First-principles data

Ti₂CoAl (space group I4/mmm), neutral Ti-on-Co antisite defect, 32-atom cell, chemical potentials of the pure elements | BEEF-vdW (remark: doubtful: it includes the strain energy of another functional's geometry) | formation energy E_f 1.4 eV
Ca₃Ir₂Ge₄(010) slab (space group C2/m), slab thickness = 6.4 Å | DFT-PBEsol | surface energy σ 1.2 J m-2
Cs₂MgBr₄(100) slab (space group I4/mmm), slab thickness = 8.0 Å | r2SCAN+SOC | valence band maximum below the vacuum level 5.5 eV
HfMoSi4 (space group P4/mmm), (110) surface, 9.1 Å film | DFT-PBEsol | surface energy σ 2.0 J m-2